{"formula": "Sr4SiGeO8", "sg": "Pc, monoclinic", "xc": "PBEsol", "volume [Å³/atom]": 14.2}
{"formula": "W2P3", "sg": "C2/m, monoclinic", "case": "(100) facet, 10.4 Å thick layer", "xc": "HSE06", "calculated band gap [eV]": 0.00}
{"formula": "Sn5Te7", "sg": "P-3m1", "case": "Br substituting for Te (site 1 of 4), 1 in 21", "xc": "LDA", "substitution energy [eV]": -1.16}
{"formula": "TiNi4P2", "sg": "P42/mnm, tetragonal", "case": "(001) facet, 8.8 Å thick layer", "xc": "r²SCAN", "surface energy [J/m2]": 2.10}
{"formula": "SrZn2Ge2", "sg": "P4/nmm, tetragonal", "case": "(100) facet, 8.7 Å thick layer", "xc": "PBEsol", "surface energy [J/m2]": 0.83}
{"formula": "In4N2PAs", "sg": "P1", "case": "O substituting for N (site 1 of 2), 1 in 8", "xc": "r²SCAN", "substitution energy [eV]": -2.75}
{"formula": "Hf4Ta2Al3C3", "sg": "C2/c, monoclinic", "case": "neutral C vacancy defect (Vac_C) (site 1 of 2), 24-atom simulation cell", "xc": "HSE06", "density of states within about 0.4 eV of the Fermi level [states/eV per atom]": 0.348}
{"formula": "Cu2GeSeTe2", "sg": "Imm2", "xc": "vdW-DF-C09", "density of states within about 0.2 eV of the Fermi level [states/eV per atom]": 0.238}